Calculated properties

Task: estimate the rev-vdW-DF2 result for the Al(acac)(CH3) adsorbate on the (110) facet of molybdenum (acac: acetylacetonate).
Answer: d_max(Al-O) within the adsorbate 1.87 Å, d_max(C-O) within the adsorbate 1.41 Å and r(C–H) within the adsorbate 1.16 Å